Calculated properties

1. In2NAs (R3m, No. 160): PBE mean density of states in a window of roughly ±0.2 eV centred on E_F 0.203 states/eV per atom, average Fermi velocity 3.433 10⁵ m/s
2. PtHfSe4 (C2/m, No. 12): LDA (remark: doubtful) mean density of states in a window of roughly ±0.2 eV centred on E_F 0.173 states/eV per atom
3. Re3B (Cmcm, No. 63), at a pressure of 6 GPa: PBEsol mean density of states in a window of roughly ±0.2 eV centred on E_F 0.548 states/eV per atom
4. NbTiS3Se (P3m1): PBE+D3(BJ) (remark: doubtful: the average over energy may be far from the value at the Fermi level itself, and can even change the other way) mean density of states in a window of roughly ±0.2 eV centred on E_F 0.600 states/eV per atom
5. fluorite-type CuAl2 (Fm-3m): LDA (VWN) mean density of states in a window of roughly ±0.2 eV centred on E_F 0.283 states/eV per atom, average Fermi velocity 11.36 10⁵ m/s
6. MnCoPdNi (Pmmm), -2% biaxial strain in the (100) plane: r2SCAN mean density of states in a window of roughly ±0.2 eV centred on E_F 0.509 states/eV per atom, average Fermi velocity 4.818 10⁵ m/s, spin polarisation of the electronic states near the Fermi level -44.95 %, largest on-site spin moment 3.753 Bohr magnetons
7. Nb2CP MAX phase: AM05 mean density of states in a window of roughly ±0.2 eV centred on E_F 0.322 states/eV per atom
8. hexagonal tungsten mononitride (P-6m2, No. 187): PW91 mean density of states in a window of roughly ±0.2 eV centred on E_F 0.521 states/eV per atom, average Fermi velocity 6.962 10⁵ m/s
9. PtVSe4 (C2/m, No. 12), biaxially strained by -1.6% in the (100) plane: PBE+D3(BJ) mean density of states in a window of roughly ±0.2 eV centred on E_F 0.405 states/eV per atom, spin polarisation of the electronic states near the Fermi level 58.60 %, largest on-site spin moment 1.236 Bohr magnetons, strain energy 4.286 meV atom⁻¹, half-trace of the in-plane stress tensor (compression negative) -2.043 GPa
10. PbGeMo2Te6 (R3, No. 146), biaxially strained by +3% in the (0001) plane: rev-vdW-DF2 mean density of states in a window of roughly ±0.2 eV centred on E_F 0.409 states/eV per atom, spin polarisation of the electronic states near the Fermi level 72.76 %, largest on-site spin moment 1.913 Bohr magnetons, strain energy 11.26 meV atom⁻¹, half-trace of the in-plane stress tensor (compression negative) 2.135 GPa
11. Ag2Na2PF (P4mm), at 10 GPa: optB88-vdW mean density of states in a window of roughly ±0.2 eV centred on E_F 0.249 states/eV per atom
12. rock salt zirconium carbide: PW91 mean density of states in a window of roughly ±0.2 eV centred on E_F 0.153 states/eV per atom, average Fermi velocity 5.594 10⁵ m/s
13. CuZnO2 (P-6m2): PBE mean density of states in a window of roughly ±0.2 eV centred on E_F 0.527 states/eV per atom, average Fermi velocity 2.863 10⁵ m/s, spin polarisation of the electronic states near the Fermi level 9.33 %
14. Nb2Ta3C5 (R-3m, No. 166), biaxially strained by +1% in the (0001) plane: revPBE mean density of states in a window of roughly ±0.2 eV centred on E_F 0.346 states/eV per atom
15. TiNi (nitinol) (R-3m, No. 166), at a pressure of 9 GPa: LDA mean density of states in a window of roughly ±0.2 eV centred on E_F 1.133 states/eV per atom, average Fermi velocity 3.349 10⁵ m/s, enthalpy per atom referenced to the CsCl-type polymorph 268.5 meV atom⁻¹
16. ScTi3N (Pm-3m, No. 221), at a pressure of 1.5 GPa: PBEsol mean density of states in a window of roughly ±0.2 eV centred on E_F 1.127 states/eV per atom
17. Ag3Cu3Sn2 (Pmm2), -2% biaxial strain in the (001) plane: LDA (remark: doubtful: the k-mesh, or the interpolation on it, may be too coarse) mean density of states in a window of roughly ±0.2 eV centred on E_F 0.265 states/eV per atom
18. ZrTaSi2 (Pmc21, No. 26), same cell size and shape as HfZrSi2: PBE mean density of states in a window of roughly ±0.2 eV centred on E_F 0.474 states/eV per atom
19. cubic BaFeO3 (Pm-3m): PBEsol mean density of states in a window of roughly ±0.2 eV centred on E_F 0.231 states/eV per atom, spin polarisation of the electronic states near the Fermi level -21.37 %, largest on-site spin moment 2.813 Bohr magnetons
20. V2O5 (vanadium pentoxide) (I4/mmm, No. 139): RPBE mean density of states in a window of roughly ±0.2 eV centred on E_F 0.312 states/eV per atom
21. WVN2 (Imm2, No. 44): rev-vdW-DF2 mean density of states in a window of roughly ±0.2 eV centred on E_F 0.506 states/eV per atom, average Fermi velocity 3.977 10⁵ m/s
22. PdIrGe (P63/mmc), at 8 GPa: PBEsol mean density of states in a window of roughly ±0.2 eV centred on E_F 0.508 states/eV per atom
23. TiSi (titanium monosilicide) (Cmmm, No. 65), at a pressure of 7.5 GPa: PBEsol mean density of states in a window of roughly ±0.2 eV centred on E_F 0.496 states/eV per atom
24. YCI, sheet, uniaxially strained by +2% along a shortest lattice vector: PBE mean density of states in a window of roughly ±0.2 eV centred on E_F 0.293 states/eV per atom, strain energy 2.609 meV atom⁻¹, uniaxial membrane stress (negative in compression) 1.810 N/m